Simulation summary

compound  space group  system  theory  remark  C_Q(⁴⁵Sc) [MHz]
HfO2  Pca2_1  F–Sc defect pair (F_{O}–Sc_{Hf}), charge -1, spin 1/2, on the O site with 3 Hf at a mean 2.10 Å, about C1 symmetry, nucleus: Sc with 6 O at 2.11 to 2.36 Å and 1 F at 2.14 Å, part of the defect, 3.89 Å from the atom with the most spin  DD-PBE0 on HSE06 geometries  not checked against measurements; this charge is never the stable one; the electron may be partly the host's own  13.6